Simulation summary

TS3, aqueous H2O2 oxidation of Ga-P in Ga(OH)2(H2O)-PH2 (GaP cluster model) (3 further explicit waters, etchant at 1 mol/L, multistep oxidation; at this point: P-O forms, Ga-P breaks, O-O breaks and H transfer) was studied in B3LYP-D4/C-PCM, where its d(Ga–P) for the bond to the leaving group equals 2.884 angstrom and its modulus of the imaginary frequency ωi equals 554 cm⁻¹.
Within RPBE//rev-vdW-DF2, SiCH2CHCH2 adsorbed on the (010) surface of NiSi with mixed Ni/Si termination (lattice parameters b < a < c) (remark: the same calculation in rev-vdW-DF2 missed its lab check) is found to have an energy of formation from CH4(g), SiH4(g) and H2(g) of 2.55 eV.
scandium trialuminide [No. 221] (L12-ordered, fully relaxed [211] tensile test) was studied in PBEsol (remark: not checked against measurements; in r2SCAN an instability sets in before the peak), where its engineering strain at the peak of the tensile stress–strain curve equals 22.5 %.
The complex formed by Mg on the Si site and vanadium on the Si site in 4H-carborundum (4H polytype, charge 0, spin 1/2, on the hexagonal site of Si and the quasi-cubic site of Si, about C1 symmetry, nucleus: Si with 4 C at 1.86 to 1.89 Å, 1.86 Å from the atom with the most spin) was studied in HSE06 (remark: the isotropic part lacks core polarization), where its ²⁹Si A-tensor principal component of least magnitude equals 24.9 MHz, its ²⁹Si hyperfine parameter A2 (principal values ordered by magnitude) equals 25.2 MHz and its largest-magnitude principal value of the ²⁹Si hyperfine tensor equals 25.9 MHz.
Within PBE0-D3(BJ)/SMD//B3LYP-D4, the aqueous cleavage of the Si-N bond of Si(NH2)(OH)2-NH2 (a cluster model of silicon nitride) by F⁻ with NH4⁺ (3 further explicit waters, etchant at 1 mol/L, its parts already together, associative path) (remark: this method missed its lab check) is found to have a relative Gibbs energy of the pre-reactive complex (25 °C, separated reactants as zero) of 13.5 kJ/mol, a ΔG‡(TS1) vs. separated reactants (Si–F formation, 25 °C) of 40.3 kJ/mol, a Gibbs free energy of the first intermediate (adduct) relative to the separated reactants at 25 °C of 26.6 kJ/mol, a ΔG of the second intermediate vs. separated reactants (adduct, 25 °C) of -17.7 kJ/mol, a ΔG‡ for Si-N bond cleavage via TS3 measured from the separated reactants at 25 °C of 7.9 kJ/mol and a Gibbs energy ΔG of the post-reactive complex relative to the reactants at infinite separation (25 °C) of -50.2 kJ/mol.
an interstitial N2 molecule in amorphous In-Ga-Zn oxide (In:Ga:Zn = 5:1:6) (adjacent to a void, where the 0 charge state is an intact N2 molecule with one N coordinated to no cation and the other to Zn at 2.44 Å, EF at the conduction band edge, with respect to gaseous N2) was studied in HISS (remark: a learned potential made the glass; not checked against measurements; without dispersion; one site in one model; includes a lasting rearrangement of the glass), where its formation energy of the defect in the 0 charge state equals 1.30 eV.
MoO on Mo3Si(110) with Si termination and an O precoverage of 11.8 per nm² (lateral cell area: 1.35 nm²) was studied in r2SCAN+rVV10//rev-vdW-DF2 (remark: the same calculation in rev-vdW-DF2 missed its lab check on clean surfaces; the surface itself rearranges; the layer rearranges into a higher form than its reference, and a lower one may exist; the layer has a lower arrangement that the search missed; the clean surface was searched harder than the layer), where its E_ads − E_ads(clean surface), positive if weaker equals 0.34 eV.
Within LDA, one monolayer of SnGeSe2 in the SnS structure type, oriented with Ge,Se above and Sn,Se below (uniform polarization reversal at fixed lattice) (remark: not checked against measurements) is found to have a switching energy barrier of 29.24 meV per 4-atom cell.
Within PBEsol ΔSCF on r2SCAN+rVV10 geometries, a C atom (in C4F5; bonded to F and 2 C, and to O of the surface) of reacted hexafluorobutadiene (split into F (on Ga) and C4F5 (on Ga and O)) on beta-Ga2O3 (010) (clean surface) (surface coverage 0.73 nm⁻²) (remark: its lab check passed, but had no case like this; the surface is metastable, as it has a lower form; other products may be lower) is found to have a C 1s binding energy (referenced to the vacuum level of the adsorbate-free surface, calibrated to one measured line) of 294.23 eV.
Within r2SCAN ΔSCF, an Al atom (bonded to 3 O at 1.81 to 1.83 Å and 1 Mo at 2.70 Å; 2.3 Å into the amorphous Al2O3 from the electrode's outer plane) in a stack of amorphous Al2O3 film between (110)-oriented molybdenum electrodes (remark: atoms' shifts narrowly missed their lab check; one small model of the interface; the stack has a lower, rebuilt form; the oxide's binding energies are probably too high) is found to have a Fermi-level-referenced Al 2p binding energy (calibrated with one measured line) of 73.93 eV.
Within harmonic transition-state theory on optB88-vdW//rev-vdW-DF2, the reaction Ir(MeCp)(cod)* → Ir(MeCp)* + cod* on Ir(211) precovered with 5.5 H per nm² (1.82 nm² cell, cod: 1,5-cyclooctadiene) (remark: the same calculation in rev-vdW-DF2 missed its lab check on clean surfaces' barriers; an adsorbate's ring lies on the surface, and has nearly left its metal; the barrier may be far too high, as the path may not begin at the reactant's lowest pose; a lower path may have been missed; may be too fast, as any rise to the separated fragments isn't counted) is found to have a lg(k_fwd/s⁻¹) at 200 °C of 3.3, a lg(k_fwd/s⁻¹) at 300 °C of 5.0 and a lg(k_fwd/s⁻¹) at 400 °C of 6.1.
Within r2SCAN, a Zn atom (bonded to 4 O at 1.91 to 2.00 Å) in a-InGaZnO4 (cooling rate 3 K/ps) (pristine, quenched model 6) (remark: such values missed their lab check; a learned potential made the glass) is found to have a ⁶⁷Zn quadrupolar coupling constant C_Q of -16.6 MHz and a ηQ of 0.26.
Within PBEsol, N,H-codoped polar orthorhombic ZrO2 (Pca2_1) with N on 1.56% and H on 1.56% of the anion sites (zero stress, Zr32O62NH supercell, single domain, axis 1 ∥ long axis, axis 3 ∥ P (fluorite reference)) (remark: not checked against measurements) is found to have a piezoelectric coefficient d33 of -2.0 pm/V, a piezoelectric coefficient d31 of -2.0 pm/V, a piezoelectric coefficient d32 of -3.1 pm/V, a piezoelectric coefficient d15 of -2.9 pm/V, a piezoelectric coefficient d24 of 9.1 pm/V and a film piezoelectric modulus d33,f under substrate clamping, along c of -3.71 pm/V.
An O atom (bonded to 3 Ga; 3.23 Å from the defect) at interstitial H (charge -1; as a hydroxyl; nearest metals Ga at 2.5 Å, In at 2.7 Å, In at 3.0 Å, Ga at 3.1 Å and Zn at 3.1 Å) in amorphous In-Ga-Zn oxide (In:Ga:Zn = 1:2:1) was studied in HSE06 on r2SCAN geometries (remark: such values missed their lab check; a learned potential made the glass; it may ionize in a larger cell; metals trap two of the electrons, and in HSE06 such forms are almost never as stable as charge +1), where its electric quadrupole coupling constant C_Q of the O-17 nucleus equals 5.01 MHz.
Within r2SCAN, interstitial N in bixbyite diindium trioxide [No. 206] (overall spin moment 2 μB when the defect charge is +1, 1 μB when it is 0) (remark: this method missed its lab check) is found to have a trap level Et − Ev (+1/0) of 1.53 eV and a trap depth Ec − Et (+1/0) of 0.14 eV.
Co on the Hf site in hafnium zirconate [No. 7] (polar orthorhombic phase, Hf and Zr in alternate (001) planes, charge -3, spin 1, about C1 symmetry, nucleus: Zr with 7 O at 1.97 to 2.29 Å, 3.15 Å from the atom with the most spin) was studied in PBEsol on HSE06 geometries (remark: hardly checked against measurements for such a metal; the isotropic part is numerically unsure by about 3 MHz; the isotropic part lacks core polarization), where its ⁹¹Zr Fermi contact term A_iso equals -0.95 MHz.